Simulation summary

With r2SCAN+rVV10, we obtain for initially clean InP(110) after adsorption of 10.9 H atoms per nm² (1.47 nm² cell) (remark: a rebuilt layer, which a real surface needn't reach; from a provisional projection) a mean H-P ICOHP (added H bonded to 1 P) of -6.54 eV and a mean H-P bond order ICOBI (added H bonded to 1 P) of 0.96.